compound; space group; method; ΔEf [eV per atom]
WRh4 intermetallic; I4/mmm; MACE-MPA-0 (machine-learned potential); -0.07